Calculated properties

MoP (P-6m2), vacancy-assisted Be migration, substituting for P, as a complex with a vacant P site
functional: optB86b-vdW on r2SCAN geometries
remark: not checked against measurements
solute–vacancy binding enthalpy at 0 K (positive when the pair is bound): -0.08 eV

Mo2C (Pbcn), Hf migration by the vacancy mechanism, on Mo's site, paired with a vacancy of Mo, axes a < c < b
functional: optB86b-vdW on r2SCAN geometries
remark: not checked against measurements
solute–vacancy binding enthalpy at 0 K (positive when the pair is bound): 0.04 eV

Ti3SiC2 (P63/mmc), vacancy-assisted Mg migration, substituting for Si, as a complex with a vacant Si site
functional: DFT (r2SCAN)
remark: not checked against measurements
solute–vacancy binding enthalpy at 0 K (positive when the pair is bound): -0.04 eV

TaSi2 (P6222), vacancy-assisted Sb migration, substituting for Si, as a complex with a vacant Si site
functional: RPBE on r2SCAN geometries
remark: not checked against measurements
solute–vacancy binding enthalpy at 0 K (positive when the pair is bound): 0.69 eV

AlRu (Pm-3m), vacancy-assisted Sb migration, from substitutional Sb on the Ru sublattice plus an Ru vacancy, the most stable pair having Sb on an Al site
functional: RPBE on r2SCAN geometries
remark: not checked against measurements; may not be converged with the cell's size; the host rearranges differently round the pair and the lone vacancy
solute–vacancy binding enthalpy at 0 K (positive when the pair is bound): 0.58 eV

AlV2C (P63/mmc), vacancy-assisted Rh migration, substituting for Al, as a complex with a vacant Al site
functional: RPBE on r2SCAN geometries
remark: not checked against measurements
solute–vacancy binding enthalpy at 0 K (positive when the pair is bound): -0.08 eV

NbC (Fm-3m), vacancy-assisted Y migration, substituting for Nb, as a complex with a vacant Nb site
functional: RPBE on r2SCAN geometries
remark: not checked against measurements; the ideal crystal is unstable in this method
solute–vacancy binding enthalpy at 0 K (positive when the pair is bound): -0.05 eV

TaB2 (P6/mmm), vacancy-assisted Au migration, substituting for Ta, as a complex with a vacant Ta site
functional: PBEsol on r2SCAN geometries
remark: not checked against measurements
solute–vacancy binding enthalpy at 0 K (positive when the pair is bound): 0.97 eV

AlRh (Pm-3m), vacancy-assisted Y migration, substituting for Rh, as a complex with a vacant Rh site
functional: DFT (r2SCAN)
remark: not checked against measurements; may not be converged with the cell's size
solute–vacancy binding enthalpy at 0 K (positive when the pair is bound): 0.38 eV

TiSi (Pnma), vacancy-assisted Os migration, substituting for Ti, with an Ti vacancy partner, cell setting b < c < a
functional: PBEsol on r2SCAN geometries
remark: not checked against measurements
solute–vacancy binding enthalpy at 0 K (positive when the pair is bound): 0.51 eV

AlTiN2 (I41/amd), vacancy-assisted Cd migration, ordered compound, not a random alloy, X_N–V_N pair (X = migrating atom)
functional: optB86b-vdW on r2SCAN geometries
remark: not checked against measurements
solute–vacancy binding enthalpy at 0 K (positive when the pair is bound): 1.15 eV

MoSi2 (I4/mmm), vacancy-assisted Co migration, substituting for Mo, as a complex with a vacant Mo site
functional: PBEsol on r2SCAN geometries
remark: not checked against measurements; may not be converged with the cell's size
solute–vacancy binding enthalpy at 0 K (positive when the pair is bound): 0.17 eV

IrO2 (P42/mnm), vacancy-assisted Mo migration, substituting for Ir, as a complex with a vacant Ir site
functional: DFT (r2SCAN)
remark: not checked against measurements
solute–vacancy binding enthalpy at 0 K (positive when the pair is bound): 1.58 eV

TiN (Fm-3m), vacancy-assisted Y migration, substituting for Ti, as a complex with a vacant Ti site
functional: PBEsol on r2SCAN geometries
remark: not checked against measurements
solute–vacancy binding enthalpy at 0 K (positive when the pair is bound): 0.04 eV

TaN (P-6m2), vacancy-assisted Na migration, substituting for Ta, as a complex with a vacant Ta site
functional: DFT (r2SCAN)
remark: not checked against measurements; a structure wasn't relaxed in its final electronic state
solute–vacancy binding enthalpy at 0 K (positive when the pair is bound): 0.81 eV

ZrB2 (P6/mmm), vacancy-assisted Ca migration, substituting for Zr, as a complex with a vacant Zr site
functional: optB86b-vdW on r2SCAN geometries
remark: not checked against measurements; may not be converged with the cell's size
solute–vacancy binding enthalpy at 0 K (positive when the pair is bound): -0.32 eV